crystal; case; theory; theoretical band gap E_g [eV]; experiment
CuAu-ordered GaInP₂; (001) in-plane biaxial strain of +3%, no out-of-plane cell relaxation; HSE06@PBE; 1.1; unstrained Ga0.5In0.5P (alloy, F-43m): band gap = 1.9 eV (298 K, direct, random alloy (disordered Ga/In))